At the PBEsol with the coupling to phonons, with spin-orbit coupling level, La2ZnBi4 (#115) shows an electronic specific heat coefficient γ including spin-orbit coupling of 9.36 mJ/(mol K²).
At the PBEsol with the coupling to phonons, with spin-orbit coupling level, Na4Sn (#87) shows an electronic specific heat coefficient γ including spin-orbit coupling of 3.26 mJ/(mol K²).
According to PBEsol with the coupling to phonons, with spin-orbit coupling, Zr6ZnBi2 (P-62m) has an electronic specific heat coefficient γ including spin-orbit coupling of 12.04 mJ/(mol K²).